First-principles data

| Formula | Space group | Case | Functional | Remark | Formation enthalpy [eV] |
|---|---|---|---|---|---|
| Nb<sub>6</sub>TaP<sub>7</sub> | P-6m2, no. 187 | neutral niobium vacancy (VNb) (site 2 of 3), 42-atom cell, from the pure elements | GGA-PBE | doubtful | 4.6 |
| BaNa<sub>4</sub>S<sub>2</sub>Br<sub>2</sub> | P4/mmm, no. 123 | neutral oxygen interstitial defect (O<sub>i</sub>), 36-atom cell, from the pure elements | GGA-PBEsol | - | -1.1 |
| ordered Ge<sub>0.25</sub>Si<sub>0.75</sub> | P2/m, no. 10 | neutral silicon interstitial (Si<sub>i</sub>), 32-atom cell, Ge-rich | GGA-PBE | - | 3.4 |
| Sn2S3Se | Ima2 | neutral Se interstitial, 24-atom cell, from the pure elements | GGA-PBE | - | 1.3 |
| normal spinel Ga<sub>2</sub>MgO<sub>4</sub> | - | neutral gallium-on-magnesium antisite defect (GaMg), 28-atom cell, from the pure elements | PET-OMAD-S (machine-learned potential) | - | 3.0 |
| IrRu | P4/mmm, no. 123 | neutral iridium vacancy (VIr), 32-atom cell, Ir-rich | GGA-PBEsol | - | 3.2 |
| ordered Ga<sub>0.5</sub>Al<sub>0.5</sub>N | Cm, no. 8 | neutral gallium vacancy (VGa) (site 1 of 3), 36-atom cell, from the pure elements | LDA | doubtful: it includes the strain energy of another functional's geometry | 7.9 |
| FeSi-type RhGe | - | neutral germanium-on-rhodium antisite defect (GeRh), 32-atom cell, Rh-rich | MACE-MPA-0 (machine-learned potential) | - | 3.8 |
| theta-Al<sub>2</sub>O<sub>3</sub> | - | neutral aluminum vacancy (VAl) (6-fold site), 30-atom cell, Al-rich | SCAN | doubtful: it includes the strain energy of another functional's geometry | 13.5 |
| ordered Hf<sub>0.75</sub>Zr<sub>0.25</sub>O<sub>2</sub> | Pmm2, no. 25 | neutral oxygen vacancy (VO) (site 3 of 6), 24-atom cell, from the pure elements | GGA-PBE | doubtful: it includes the strain energy of another functional's geometry | 5.9 |
| HfMg<sub>2</sub>SiO<sub>6</sub> | R3, no. 146 | neutral magnesium-on-silicon antisite defect (MgSi), 40-atom cell, from the pure elements | SevenNet-0 (machine-learned potential) | - | 4.0 |
| Zn<sub>2</sub>Cd<sub>3</sub>MgS<sub>6</sub> | P3m1, no. 156 | neutral sulfur vacancy (VS) (site 1 of 6), 36-atom cell, from the pure elements | LDA | doubtful: it includes the strain energy of another functional's geometry | 4.0 |
| covellite CuS | - | neutral sulfur vacancy (VS) (5-fold site), 36-atom cell, S-rich | GGA-PBEsol | - | 2.7 |
| CrMoC<sub>2</sub> | P-3m1, no. 164 | neutral chromium vacancy (VCr), 36-atom cell, from the pure elements | PET-OMat-S (machine-learned potential) | - | 4.3 |
| BiSb5Te9 | P1 | neutral Bi-on-Sb antisite (site 4 of 5), 30-atom cell, from the pure elements | r2SCAN+D3(BJ) | - | -0.3 |
| SnHfS<sub>2</sub>Se<sub>2</sub> | Pm, no. 6 | neutral selenium-on-tin antisite defect (SeSn), 24-atom cell, from the pure elements | GGA-PBE | doubtful: it includes the strain energy of another functional's geometry | 1.1 |